LDA predicts that the (110) surface of SnCoGe (space group F-43m) (10.4 Å film) has a work function of 4.78 eV.

PBEsol predicts that the (100) surface of FeCoPd2 (space group I4/mmm) (7.5 Å film) has a work function of 4.76 eV.

LDA gives the (11-20) surface of AlB2-type CrB2 (space group P6/mmm) (4.4 Å film) a work function of 5.82 eV. As measured, CrB2 (P6/mmm) has a work function of 3.18 eV (extrapolated to 0 K from linear high-temperature dependence).

r²SCAN+rVV10 predicts that the (110) surface of TaNi4Al5 (space group P4/mmm) (8.0 Å film) has a work function of 4.71 eV.